| Compound | Symmetry | Method | Remark | Compression modulus [GPa] |
|---|---|---|---|---|
| KRb3BeP2 | R3m | DFT (PBEsol) | - | 17 |
| HfAlSe | P4/nmm | hybrid DFT (HSE06) | - | 113 |
| Pd5AgSe | P4/mmm | DFT (PBEsol) | - | 164 |
| B2NP | R3m | hybrid DFT (HSE06) | - | 234 |
| TiWSi4 | F222 | DFT (PBEsol) | - | 188 |
| ordered GeS0.5Se0.25Te0.25 | C2/m | PET-OMat-S (machine-learned potential) | - | 59 |
| ordered MgSn0.5Si0.5P2 | I-4 | DFT (r2SCAN) | - | 71 |
| tetragonal PtO | - | PET-OMAD-S (machine-learned potential) | - | 201 |
| RbKCd2Cl4Br2 | I4/mmm | DFT (PBEsol) | - | 33 |
| Ir3PtGa4 | P4/mmm | DFT (PBEsol) | - | 228 |
| MnNbAl | P63/mmc | SevenNet-l3i5 (machine-learned potential) | - | 128 |
| Mg2HgBN3 | P63/mmc | PET-OMat-S (machine-learned potential) | doubtful: the cell is unstable against strain in DFT | 93 |
| ordered Sn0.25Ge1.75C | C2 | PET-MAD-S 1.6 (machine-learned potential) | doubtful: the cell is unstable against strain in DFT | 119 |
| SnSiO3 | R-3 | DFT (LDA) | doubtful: it relaxed to a cell whose proportions differ from the given one's by over 8% | 59 |
| NbRu4Al3 | Pmmm | DFT (PBEsol) | - | 229 |
| MnNi5 | Cmmm | MEAM (force field) | - | 181 |